First-principles data

B1 Ca2 H1 N2(001) surface (space group Pnma, no. 62), terminated by Ca over N, from the bulk band edges
functional: HSE06
electron affinity: 1.32 eV